Calculated properties

compound; system; theory; remark; CQ(⁷⁵As) [MHz]; η_EFG
zincblende GaAs; P_{Ga} defect, charge +1, spin 1/2, about C3v symmetry, nucleus: As with 4 Ga at 2.45 Å, 7.99 Å from the atom with the most spin, mean of 6 alike; HSE06; rough, as it's sensitive to the k-mesh; 5.07; 0.68